formula  symmetry  theory  remark  formation energy [eV per atom]
BS (boron monosulfide)  P3̄m1  HSE06  doubtful: it includes the strain energy of another functional's geometry  -0.46
Al₅In₂P₇  R3m  PET-MAD-S 1.6 (machine-learned potential)  -  -0.61
Al₂SSe₂  Imm2  vdW-DF3-opt1  doubtful: it includes the strain energy of another functional's geometry  -0.96
Br₅ClCsInZn  P1  PBEsol  -  -1.23
Ti3Cu  Pm-3n  r2SCAN  -  -0.06
Ge₇Sn  Pmm2  r2SCAN  -  0.03
Sn5Si7  Cm  HSE06  -  0.24
MoW₃  Cmmm  r2SCAN  -  0.00
ClI₂In₂Na  C2/c  SCAN  doubtful: it includes the strain energy of another functional's geometry  -1.07
Bi₂O₆ZnZr  R3  r2SCAN+D3(BJ)-ATM  -  -2.05
InNTi₂  R3m  PBEsol  -  -1.20
Be₄CdHgS₆  P3m1  PET-OMat-S (machine-learned potential)  -  -0.70
CdZrO₃ (cadmium zirconate)  Pnma  PBEsol  -  -2.49
HfNbO₄  I4̄m2  HSE06  doubtful: it includes the strain energy of another functional's geometry  -3.00
O₃Sr₄  P4̄3m  r2SCAN  doubtful: two programs disagree under PBEsol  -2.36
SrCa3O4  Pm-3m  PBEsol  -  -2.94
Na2LiRhH6  P-3m1  HSE06  -  -0.46
Bi₂SnZn  I4̄2d  HSE06  -  0.03
Ag₄Cu  I4/mmm  optB88-vdW  -  0.04
AsNbPTa  Pc  r2SCAN  -  -0.88
BiNaO₆Zr₂  Imm2  r2SCAN  doubtful  -2.80
Li₂NaNb₃O₆  Cm  r2SCAN  -  -2.51
CaCuGaY  F4̄3m  PBEsol  -  -0.33
AuCu₂In  P4/mmm  optPBE-vdW  -  -0.03